First-principles data

K2MgO8Si3 in #1 was studied in DFT-r2SCAN, where its m*h (∥ [10−1]) equals 9.4 m_e. Ga2La3Ni2 in #57 was studied in DFT-r2SCAN, where its Fermi-level density of states equals 0.66 per eV per atom. Within DFT-r2SCAN, SrCu2Al5 in Immm is found to have an ε″ (interband, 0.5 eV) of 36, an ε″ (interband, 0.75 eV) of 19, an ε″ (interband, 1 eV) of 12, an ε″ (interband, 1.25 eV) of 20, an ε″ (interband, 1.5 eV) of 28 and an ε″ (interband, 2 eV) of 33. Au3CaMg2 in #123 was studied in DFT-r2SCAN, where its ΔEf equals -0.67 eV per atom.